Simulation summary

Task: estimate the DFT-r2SCAN result for SrPt₃O₄ in Pm3̄n, no. 223.
Answer: zz component of the Sr electric-field-gradient tensor in its principal axis system 0.00 ×10²¹ V/m², zz component of the O electric-field-gradient tensor in its principal axis system -15.6 ×10²¹ V/m², asymmetry parameter η of the O EFG tensor 0.00, absolute value of eQV_zz/h at the oxygen nucleus 9.66 MHz and highest-frequency O NQR line 2.90 MHz

Q: What does DFT-HSE06 give for Magnéli phase Ti₉O₁₇?
A: The magnitude of the largest Ti magnetic moment within atomic spheres is 0.60 μB.

Task: estimate the DFT-r2SCAN result for Zr₃Al₃N in Fd3̄m, no. 227.
Answer: absorption cross section per unit volume of a small sphere in water from 400 to 700 nm 12 μm²/μm³ and absorption cross section per unit volume of a small sphere in water from 700 to 1350 nm 6.2 μm²/μm³

Q: What does DFT-r2SCAN give for Y₂Pd₆Sn in P3̄m1, no. 164 (remark: metallic, and in good metals electrons carry most of the heat)?
A: The B/G is 6.10, the longitudinal sound velocity is 4.09 km s⁻¹, the speed of sound (transverse waves) is 1.50 km s⁻¹, the Debye sound velocity vD is 1.70 km s⁻¹, the TD is 191 K and the minimum lattice thermal conductivity κ_min is 0.56 W/mK.